DFT results

When the (010) surface of KAuCdS2 (P2/c) (16.0 Å film) is calculated with SCAN+rVV10, the conduction band minimum below the vacuum level is 2.70 eV.

When the (010) face of GaAlBAs3 (Cm, No. 8) (5.6 Å thick film) is calculated with HLE17, the conduction band minimum below the vacuum level is 5.50 eV.

When the (100) surface of InAlSb2 (P-4m2) (6.7 Å film) is calculated with HSE06, the conduction band minimum below the vacuum level is 4.51 eV.

We ran r2SCAN on the (010) face of Ga2AlPAs2 (Imm2, No. 44) (7.9 Å thick film) and found that its conduction band minimum below the vacuum level is 4.06 eV.

When the (100) face of AlB2P2As (I-4m2, No. 119) (3.4 Å thick film) is calculated with SCAN, the conduction band minimum below the vacuum level is 3.77 eV.

When the (101) surface of La2Hf2O5Se2 (I4/mmm) (4.0 Å film) is calculated with r2SCAN, the conduction band minimum below the vacuum level is 2.29 eV.

When the (100) face of InGa4As5 (I-4m2, No. 119) (6.1 Å thick film) is calculated with r2SCAN+rVV10, the conduction band minimum below the vacuum level is 4.75 eV.

When the (010) face of SnSiGe2 (Pmc21, No. 26) (H-capped slab of thickness 14.2 Å) is calculated with optB86b-vdW, the conduction band minimum below the vacuum level is 4.04 eV.